DFT results

1. rubidium telluride (Rb2Te) (space group P6_3/mmc): r2SCAN+rVV10 Te-site V_zz -1.32 ×10²¹ V/m², quadrupole asymmetry parameter for tellurium 0.00